Simulation summary

Compound, Symmetry, Case, Theory, Result
AgAlP2S6, Fdd2, "As on S's site, site 16b at 0.01 0.28 0.84", r2SCAN with HSE06 band edges, "no-phonon line energy for electron trapping by the defect in charge state 0 1.60 eV; reorganization energy for electron capture by the q = 0 defect 0.41 eV; mean energy of the phonons coupled to electron capture by a center of charge 0 39 meV; classical NMP barrier (e⁻ capture, initial charge state 0) 0.86 eV; vertical emission energy for radiative electron capture by the 0 state 1.19 eV; free-to-bound emission linewidth at 300 K (electron capture in charge state 0) 0.37 eV"
SrZn5, Pnma, "(100) surface, ending in half a plane of Zn over Zn and, on the other side, ending in half a plane of Zn over Sr", r²SCAN, average surface energy of the two slab faces 0.93 J/m^2; average tensile surface stress (τ_11 + τ_22)/2 0.6 N/m